According to PBE, ordered Mg₀.₆Zn₀.₄O in C2/m (+0.8% biaxial strain in the (001) plane) (remark: doubtful) has a hole effective mass (harmonic mean over directions) of 0.999 mₑ.
At the r2SCAN level, MgZnTi₂O₆ in Cm shows a hole effective mass (harmonic mean over directions) of 1.394 mₑ.
According to PBE, GeSi2N4 in Pm has a hole effective mass (harmonic mean over directions) of 1.203 mₑ.
At the r2SCAN level, In2O3 in Pbcn (-3.6% uniaxial strain along [001]) (remark: doubtful) shows a hole effective mass (harmonic mean over directions) of 1.946 mₑ.
At the vdW-DF-cx level, alpha-PbO2-type MgH₂ (+1% biaxial strain in the (001) plane) shows a hole effective mass (harmonic mean over directions) of 1.116 mₑ, a strain energy of 0.564 meV/atom and a mean biaxial stress (tension positive) of 0.921 GPa.
According to PW91, Li₁₆Sb₂N₈O in R-3 has a hole effective mass (harmonic mean over directions) of 0.838 mₑ.
According to PBE, Mg₂ZnO₃ in C2/m (+1.5% biaxial strain in the (001) plane) has a hole effective mass (harmonic mean over directions) of 1.905 mₑ, a strain energy of 4.290 meV/atom and a mean biaxial stress (tension positive) of 4.852 GPa.
According to WC, CaZrO₃ in Pm-3m (on the lattice of CaTiO3) (remark: doubtful) has a hole effective mass (harmonic mean over directions) of 0.554 mₑ.